DFT results

Calculations on the strontium manganese lead silicide Sr2Mn4PbSi3 (Amm2) with optB86b-vdW (remark: doubtful: it includes the strain energy of another functional's geometry) yield a ΔH_f of -0.19 eV per atom.
Calculations on ZrMgLiNaSe4 (P2/m) (uniaxially strained by -1.5% along [100]) with SCAN yield a m_e* of 0.49 m_e.
With HSEsol, we obtain for the beryllium osmium germanide Be4OsGe (F-43m) (constrained to the Be4FeGe lattice) a computed band gap of 0.00 eV.
Calculations on ordered Cs0.5Li0.5Te0.5Se0.5 (P3m1) with r2SCAN yield a harmonic mean of the directional hole effective masses of 1.165 m_e.
Calculations on Gd4PtHg2Ga intermetallic (Pmmm) (uniaxially strained by -2.25% along [010]) with HSE06 yield a density of electronic states g(E) within roughly 0.2 eV on either side of the Fermi level of 0.581 states/eV per atom, an electron spin polarization in an energy window around E_F of 28.92 %, a maximum local spin moment of 7.188 μ_B, an E_strain of 2.066 meV per atom and a uniaxial stress σ (positive in tension) of -0.776 GPa.
Calculations on BaO (Pm-3m) (on the lattice of SrO) with B1WC yield a computed band gap of 2.79 eV. In experiments on unstrained BaO (rocksalt, Fm-3m), the band gap is 4.0 eV.
With GFN1-xTB (tight binding), we obtain for RhCu7 intermetallic (Fm-3m) ((001) biaxial strain, ε_∥ = +2%, ε_⊥ = 0) an E_strain of 7.090 meV per atom and a half-trace of the in-plane stress tensor (compression negative) of 3.294 GPa.
With MACE-MPA-0+D3(BJ) (machine-learned potential), we obtain for Bi3SbS2Te4 (R3m) ((0001) in-plane biaxial strain of -1.2%) a V/N of 30.1 Å³/atom.
With HSE06, we obtain for Sn3Pb4S6Se (Cm) (uniaxially strained by +1% along [010]) a unit-cell edge length b of 4.229 Å, a ρ of 6.521 g/cm³ and an avg. NN distance r_NN of 2.796 Å.
With LDA, we obtain for Ti8AgPdZn2 intermetallic (I4/mmm) (remark: doubtful: it includes the strain energy of another functional's geometry) a ΔH_f of -0.20 eV per atom.
Calculations on ordered Ga0.75Al0.25As0.625Sb0.375 (R3m) with PET-OMAD-S (machine-learned potential) yield an elastic tensor component C44 of 30.19 GPa, a Hill-averaged Poisson ratio of 0.257, a Vickers hardness predicted by an empirical model of 4.939 GPa, a polycrystalline longitudinal sound velocity of 4.459 km/s, an isotropic aggregate V_S of 2.550 km/s and an elastic-constant Debye temperature T_D of 288.4 K.
With evGW@r2SCAN, we obtain for the lanthanum indium tungsten oxide LaInWO6 (P312) a computed band gap of 4.96 eV.